According to r2SCAN, with faces that PET-OMat relaxed and DFT didn't, cubic Cu3Sn4U3 in I-43d (face: (1 0 0)) has a formation energy ΔEf of a 5 nm nanocrystal, based on slabs optimized with a machine-learning force field alone of -0.06 eV atom⁻¹.